Computed values

YTiPt [P4/nmm], using the YScPt cell parameters; WC; density of states within about 0.2 eV of the Fermi level 1.120 states/eV per atom